r2SCAN molecular dynamics predicts that the recoil ejection of Cl from the surface of HCl-dosed clean amorphous InGaZnO4, 6.0 HCl/nm² (Cl atom 0.59 Å below the topmost atom, with 1 Cl-Zn bond to the surface, 5.093 eV recoil along the outward surface normal, 1.16 nm² cell, 0 K, single trajectory) (remark: a learned potential made the glass) has a normal component of the Cl kinetic energy after 10.3 fs of 4.63 eV, a normal component of the Cl kinetic energy after 20.8 fs of 3.74 eV, a normal component of the Cl kinetic energy after 32.8 fs of 2.83 eV, a normal component of the Cl kinetic energy after 46.3 fs of 2.06 eV, a normal component of the Cl kinetic energy after 62.8 fs of 1.47 eV and a normal component of the Cl kinetic energy after 80.8 fs of 1.13 eV.

r2SCAN molecular dynamics predicts that the recoil ejection of Cl from the surface of amorphous HfO2 with 6.7 OH per nm², then modified (OH replaced by Cl: 5.0 per nm²) (kick along the outward normal to the Cl atom, which has 3 Cl-Hf bonds to the surface and lies 2.01 Å below the highest atom, 1.19 nm² cell at 0 K, one trajectory after a recoil of 7.69 eV) (remark: the fragment may still share charge with the slab where its flight was stopped; a learned potential made the glass) has a normal component of the Cl kinetic energy after 8.38 fs of 6.95 eV, a normal component of the Cl kinetic energy after 17.32 fs of 5.68 eV, a normal component of the Cl kinetic energy after 26.32 fs of 4.57 eV, a normal component of the Cl kinetic energy after 36.82 fs of 3.64 eV, a normal component of the Cl kinetic energy after 48.82 fs of 2.97 eV and a normal component of the Cl kinetic energy after 62.32 fs of 2.49 eV.